Crystal; Space group; System; Theory; Remark; Result
gas-phase dissociation ZnMe(OSiH3)⁻ → Zn(OSiH3) + CH3⁻; -; -; ωB97M-V//ωB97X-D3(BJ); not checked against measurements; dissociation energy at 0 K 3.34 eV
R3m InGaZnO4 with Nb substituted for 6.25% of the Zn atoms (7.7×10²⁰ cm⁻³); -; host crystal with unmixed Ga and Zn layers at its undoped r2SCAN lattice constants, regularly spaced neutral dopants, without spin-orbit effects; LAK on r²SCAN geometries; "not checked against measurements; one dopant per cell can't show mixed charge states; dopant states pin the Fermi level, so the carrier count is an estimate"; number of free electrons per dopant 1.39
Si; -; Mn substitutional, net magnetization 2 μB (q = +1), 3 μB (q = 0); HISS; "may be a broken-symmetry spin state; the carrier changes its orbital on the way; from an extrapolated curve; such barriers missed their lab check, and real ones can be far lower"; "classical capture barrier from the configuration-coordinate curves (electron capture at charge +1) 1.49 eV; classical capture barrier from the configuration-coordinate curves (hole capture at charge 0) 0.17 eV"
InGaZnO4 with an amorphous structure; -; "O atom (bonded to 2 In, 1 Ga and 1 Zn; 3.60 Å from the defect) at interstitial H (charge -1; as a hydroxyl; nearest metals Zn at 2.2 Å, Ga at 2.2 Å, Ga at 2.6 Å, Zn at 2.8 Å and In at 3.1 Å)"; LAK on r²SCAN geometries; "such values missed their lab check; a learned potential made the glass; metals trap two of the electrons, and in HSE06 such forms are almost never as stable as charge +1; includes a lasting rearrangement of the glass"; quadrupole coupling C_Q of ¹⁷O 2.98 MHz
polar orthorhombic (Pca21) ZrO2 with Ca on 3.12% of the cation sites and Ta on 6.25% of the cation sites; -; stress-free, one quasi-random Zr29Ta2CaO64 cell; r2SCAN meta-GGA; -; "mean static permittivity (at fixed strain) 26.2; static permittivity along the long axis a (at fixed strain) 22.3; static permittivity along b (at fixed strain) 28.8; static permittivity along the polar axis c (at fixed strain) 27.6"
perovskite-type CaTiO3 in which lanthanum replaces 4 of the calcium atoms and gallium replaces 4 of the titanium atoms in 8 formula units; -; one SQS realization, zero-stress geometry, s.g. P1, a ≤ b ≤ c in pseudocubic notation; PBEsol on r²SCAN+rVV10 geometries; not checked against measurements; "mean Born effective charge of O along a -2.75 e; mean Born effective charge of O along b -2.74 e; mean Born effective charge of O along c -2.76 e"
amorphous HfO2 with 6.7 OH groups/nm²; -; "C atom (bonded to 3 H and C; one of 2 alike) of intact adsorbed acetylacetone (enol), at a coverage of 0.84/nm²"; HSE06 ΔSCF on r²SCAN+rVV10 geometries; "its lab check passed, but had no case like this; one small patch, and a learned potential made the glass"; core-level C 1s binding energy (from the vacuum level of the adsorbate-free surface, calibrated to one measured line) 290.03 eV
monoclinic Ga2O3; -; Sn incorporated on the Ga sublattice, 1×10²⁰ defects per cm³ on octahedral gallium sites, each of charge +1, ignoring scattering by free electrons and holes, mean over crystal directions; PBEsol (partly with r²SCAN force constants) + T-matrix and Boltzmann transport; the same calculation in r2SCAN missed its lab check on dopants that give free carriers; lattice thermal conductivity at 300 K (with only the defect's mass change) 16.2 W/(m K)
c-[C(CH)CCHCHCH]* → CHCCHCHCHC* on Pt(111); -; -; harmonic transition-state theory on RPBE//rev-vdW-DF2; -; "log10 of the forward rate constant in s⁻¹ (200 °C) 3.6; log10 of the forward rate constant in s⁻¹ (300 °C) 5.4; log10 of the forward rate constant in s⁻¹ (400 °C) 6.6; log10 of the backward rate constant in s⁻¹ (300 °C) -0.9"
TaN; P-6m2; WC-type structure, under a constant hydrostatic pressure of 4 GPa, in tension along [0001], other stresses relaxed, stress and strain counted from the hydrostatic state; r2SCAN meta-GGA; past the first instability in r2SCAN; "lowest phonon frequency (over a small supercell's wavevectors without the translations, negative if imaginary, at 17.5% tensile strain) -5.82 THz; lowest phonon frequency (over a small supercell's wavevectors without the translations, negative if imaginary, at 27.5% tensile strain) -14.11 THz"
N2O adsorbed on α-cristobalite SiO2(101) with 4.9 Si-CH3 per nm²; -; 0.61 intact molecules per nm²; r²SCAN+rVV10; at best metastable, as a reacted form is lower in r2SCAN+rVV10; "deformation energy of the surface 0.01 eV; deformation energy of the adsorbate 0.00 eV; interaction energy of the deformed adsorbate and surface -0.25 eV; nonlocal dispersion term of the adsorption energy -0.15 eV; zero-point energy change on adsorption 0.02 eV; highest harmonic wavenumber of the adsorbate 2342 cm-1"
Al2La2I; P6_3/mmc, no. 194; cell and coordinates from the r²SCAN meta-GGA; DFT (PBEsol); without dispersion, so weakly bound layers or chains may lie too far apart; "product ρλ of resistivity and mean free path (constant mean free path, along a) 22.1 ×10⁻¹⁶ Ω m²; product ρλ of resistivity and mean free path (constant mean free path, along c) 155 ×10⁻¹⁶ Ω m²; product ρλ of resistivity and mean free path (constant mean free path, from the conductivity's mean over directions) 30.9 ×10⁻¹⁶ Ω m²"